Calculated properties

formula	symmetry	case	theory	remark	result
gas-phase reaction S(OiPr)2 → SH(OiPr) + Me2CO	-	-	transition-state theory on ωB97M(2)//PBE0-D3(BJ)	not checked against measurements	log10 of the high-pressure rate constant in s⁻¹ (200 °C) -10.8; log10 of the high-pressure rate constant in s⁻¹ (300 °C) -6.5; log10 of the high-pressure rate constant in s⁻¹ (400 °C) -3.5
arsenic-doped 2H-MoTe2 (P63/mmc) at a doping level of 5.4×10²⁰ atoms/cm³ (2.08% Te-site substitution)	-	layered bulk, neutral dopants in a periodic supercell, undoped r2SCAN+rVV10 lattice parameters, without SOC	r2SCAN on r2SCAN+rVV10 geometries	not checked against measurements	shift on doping of the lowest level into which the valence band edge splits -0.316 eV; spectral weight of the lowest level into which the valence band edge splits 19 %; shift on doping of the second-lowest level into which the valence band edge splits 0.128 eV; spectral weight of the second-lowest level into which the valence band edge splits 79 %
amorphous 3:1:1 indium-gallium-zinc oxide	-	O atom (neighbours Ga at 1.90 Å (which has 5 O), Zn at 1.91 Å (4 O), Zn at 2.12 Å (5 O), In at 2.16 Å (6 O)), quenched, defect-free, sample ID 1, 1 eV broadening applied, energy calibrant: measured ZnO peak	r2SCAN with a full core hole	not checked against measurements; a learned potential made the glass	peak cross-section of the O K-edge absorption (1st of 2 peaks) 1.34 Mb; peak cross-section of the O K-edge absorption (2nd of 2 peaks) 0.62 Mb
aluminium (Al)	Fm-3m, no. 225	pair of off-center substitutional F atoms on Al sites, 108-site supercell, 2.27 Å apart, on lattice sites 3.99 Å apart, sharing 2 host neighbours, each F beside 3 Al	RPBE on rescaled r2SCAN geometries	the same calculation in r2SCAN missed its lab check on indium's pairs in Cu and Ag; takes r2SCAN's k-mesh correction, which is too large for this functional; may include binding to the vacancy beside F; the interaction reaches far, so further shells and periodic images may matter	binding energy (positive if they attract) 0.387 eV
graphene-adsorbed TaCl5 (free-standing sheet, no substrate)	-	molecular adsorption, coverage 0.77 nm⁻²	rev-vdW-DF2//r2SCAN+rVV10	not checked against measurements	adsorption energy (negative if bound) -0.45 eV
Li2AgAl	F-43m	-	LAK	not checked against measurements	product ρλ of resistivity and mean free path (constant mean free path) 8.85 ×10⁻¹⁶ Ω m²
pristine am-InGaZnO4 surface	-	C atom (in CH3; bonded to 3 H, and to Ga of the surface) of the adsorbed product of the step AlMe2* → AlMe* + Me* (earlier: AlMe3 monomer dissociates at its bond to Me), coverage 0.86 × 10¹⁴ cm⁻²	r2SCAN+rVV10	one small patch, and a learned potential made the glass; the product may have lower forms	bond length C-H 1.09 Å; bond length C-Ga (to the surface) 1.93 Å; height above the adsorbate-free surface's top heavy atom 0.5 Å
amorphous In-Ga-Zn oxide (In:Ga:Zn = 1:1:2)	-	O atom (of a hydroxyl; neighbours Ga at 1.89 Å (which has 4 O), Zn at 2.16 Å (3 O), In at 2.50 Å (6 O); H at 0.966 Å; 0.97 Å from the defect) at interstitial H (charge -1; as a hydroxyl; nearest metals Ga at 2.5 Å, Zn at 2.8 Å, In at 2.9 Å, Ga at 3.0 Å and Zn at 3.3 Å)	HSE06 ΔSCF on r2SCAN geometries	a learned potential made the glass; metals trap two of the electrons, and in HSE06 such forms are almost never as stable as charge +1; includes a lasting rearrangement of the glass; without the cell's charged background, about 0.2 eV higher per unit of positive charge	core-level O 1s binding-energy shift (relative to its element's mean in the defect-free film) 1.62 eV
initially bare Mo(110), after adsorbing 14.3 Cl per nm²	-	0.84 nm² cell	r2SCAN+rVV10	a rebuilt layer, which a real surface needn't reach; this method missed its lab check on level shifts	work function 5.94 eV; change in work function from the unmodified surface 1.28 eV
ferromagnetic Ni(111) with one Ni atom at a depth of 2.0 Å replaced by Zn	-	-	RPBE on rescaled rev-vdW-DF2 geometries	the same calculation in rev-vdW-DF2 missed its lab check on pure metals	substitution energy (Zn taken from solid Zn, Ni returned to ferromagnetic solid Ni) -0.41 eV; segregation energy (from the like site 4.0 Å deep, negative if this site is favored) -0.07 eV
the reactant complex of the gas-phase reaction Si(CH3)3(OCH3) + B(OH)(OSiH3)2 → Si(CH3)3(OB(OSiH3)2) + CH3OH	-	singlet; second reactant: a molecular model of boron's hydroxyl; surface modeled: silica	PBE0-D3(BJ)//ωB97X-D3(BJ)	not checked against measurements	enthalpy at 298 K relative to the separated reactants -36.1 kJ/mol
a-InGaZnO (In:Ga:Zn = 3:2:1) with one O atom replaced by F	-	charge -1, as a fluoride ion, with two electrons trapped near it, with F bonded to Ga at 1.90 Å, Zn at 2.07 Å	DFT-r2SCAN	a learned potential made the glass; in a larger cell the conduction band may take its electrons	highest harmonic wavenumber of the defect's atoms, with the host held 435 cm-1; Bader charge of that F -0.80 e